Calculated properties

Task: estimate the r²SCAN+rVV10 result for C2H2BF3IN (space group P21/c).
Answer: hole effective mass along the b axis 1.6 m0 and m_h* (∥ c) 9.9 m0

Task: estimate the r²SCAN result for Ra2LuPuO6 (space group Fm-3m, No. 225).
Answer: E(VB) − E(VB−1) in the spin channel of the valence-band maximum 0.01 eV

Q: What does r²SCAN give for La4Ni3Cu (space group Pmm2, No. 25)?
A: The real part of the dielectric function at 633 nm is -3.2 and the optical dielectric constant (imaginary part, 633 nm) is 21.

Task: estimate the r²SCAN result for RuZn3 (space group Pm-3m) (remark: metallic, and in good metals electrons carry most of the heat).
Answer: Pugh's ratio B/G 2.33, longitudinal acoustic velocity 5.21 km s⁻¹, transverse acoustic velocity 2.72 km s⁻¹, average sound velocity 3.05 km s⁻¹, Debye characteristic temperature 382 K and theoretical minimum κ_L 1.1 W/(m·K)

Q: What does HSE give for Cs3RbMn2Br8 (space group P-3m1)?
A: The largest unsigned sphere-projected magnetic moment among manganese sites is 4.38 Bohr magnetons.

Q: What does r²SCAN give for BaTaTeO6 (space group P-31c, No. 163)?
A: The Ba-5d N(E_F) per eV per Ba atom is 0.038, the Ta-5d N(E_F) per eV per Ta atom is 0.35, the Te-5s N(E_F) per eV per Te atom is 0.66, the Te-5p N(E_F) per eV per Te atom is 0.022 and the O-2p N(E_F) per eV per O atom is 0.19.

Q: What does r²SCAN give for Li2PtPoO6 (space group Pnn2, No. 34)?
A: The effective electron mass in the c direction is 0.55 m0, the electron m* (∥ b) is 0.77 m0 and the electron mass parallel to the a-axis is 0.89 m0.

Task: estimate the HSE result for La5Sn3As (space group P6_3/mcm, No. 193).
Answer: computed E_g (with SOC) 0.00 eV

Q: What does r²SCAN+rVV10 give for La2PS (space group R-3m)?
A: The real part of the dielectric function at 633 nm is 4.2 and the optical dielectric constant (imaginary part, 633 nm) is 0.70.

Q: What does r²SCAN+U shifted to the HSE06 gap give for RbCaUCl6 (space group P-31c, No. 163)?
A: The zero-frequency electronic refractive index is 1.63, the electronic contribution to the dielectric constant is 2.65, the index of refraction n for 589 nm light is 1.66, the static electronic birefringence is 0.023, the Δn at 589 nm is 0.026 and the Abbe number is 25.

Task: estimate the r²SCAN result for Yb3Ag2 (space group P4/mbm).
Answer: computed E_g (with SOC) 0.00 eV

Q: What does r²SCAN+rVV10 give for CuIn2Se4 (space group C2/m, No. 12)?
A: The Cu-3d N(E_F) per eV per Cu atom is 0.33, the In-5s N(E_F) per eV per In atom is 0.015, the In-5p N(E_F) per eV per In atom is 0.023 and the Se-4p N(E_F) per eV per Se atom is 0.21.

Q: What does r²SCAN give for Ta12WO33 (space group C2, No. 5)?
A: The stiffness coefficient c11 is 334 GPa, the stiffness coefficient c12 is 130 GPa, the stiffness coefficient c13 is 89.9 GPa, the stiffness coefficient c22 is 365 GPa, the stiffness coefficient c23 is 115 GPa and the stiffness coefficient c33 is 344 GPa.

Q: What does r²SCAN give for Sr2AgO2F2 (space group I4/mmm, No. 139) (remark: metallic, and in good metals electrons carry most of the heat)?
A: The Pugh's ratio B/G is 2.05, the longitudinal acoustic velocity is 5.27 km s⁻¹, the transverse acoustic velocity is 2.87 km s⁻¹, the average sound velocity is 3.20 km s⁻¹, the Debye characteristic temperature is 382 K and the theoretical minimum κ_L is 0.99 W/(m·K).

Q: What does r²SCAN give for Ag2ZnF8 (space group P2_1/c, No. 14)?
A: The stiffness coefficient c46 is 1.5 GPa.

Task: estimate the r²SCAN result for NaLaSiS4 (space group P2_1, No. 4).
Answer: computed electronic band gap 3.17 eV